First-principles data

NaLiRaSnSe₄ (No. 82), -2.4% biaxial strain in the (001) plane by HSE06+BSE -> power reflection coefficient at 589 nm 19.52 %, 589 nm refractive index 2.583
ScAl₂P₆ (No. 191) by DFT-PBEsol -> power reflection coefficient at 589 nm 65.74 %, 589 nm refractive index 3.685, extinction coefficient at 589 nm 4.590, 193 nm refractive index 0.821, extinction coefficient at 193 nm 2.636
Hf₂IrRhPd₂Ga₂ (No. 115) by DFT-PBEsol -> power reflection coefficient at 589 nm 41.30 %, 589 nm refractive index 2.901, extinction coefficient at 589 nm 2.133, 193 nm refractive index 1.539, extinction coefficient at 193 nm 2.248
TaTi₃C₂Ge₂ (No. 25), +1.6% uniaxial strain along [001] by LAK -> power reflection coefficient at 589 nm 46.23 %, 589 nm refractive index 3.484, extinction coefficient at 589 nm 2.410, 193 nm refractive index 1.596, extinction coefficient at 193 nm 2.411